DFT results

Task: estimate the r2SCAN+rVV10 result for the ligand transfer O* + MoF6 → O-MoF5* + F*, which hands F to a top Hf atom (originally bonded to 6 O) on unmodified (-111) face of monoclinic-phase HfO2 (1.31 nm² cell).
Answer: q_TS(Hf) of the reacting atom (Bader) 2.76 e, q_TS(O) of the reacting atom (Bader) -1.00 e, q_TS(Mo) of the reacting atom (Bader) 3.11 e and q_TS(F) of the reacting atom (Bader) -0.73 e

Q: What does r2SCAN+rVV10 give for the reaction O-Hf(NEtMe)3* + MeOH → O-Hf(NEtMe)2(OMe)* + HNEtMe (co-reactant's ligand exchange; following O-H* + Hf(NEtMe)4 → O-Hf(NEtMe)3* + HNEtMe; the grafted Hf is bonded to one O and one OH of the surface) on α-cristobalite SiO2(101) with 4.9 single silanols per nm² (1.63 nm² cell)?
A: The Bader atomic charge Q(Hf) of the reacting atom in the transition-state structure is 2.57 e and the Bader atomic charge Q(N) of the reacting atom in the transition-state structure is -1.25 e.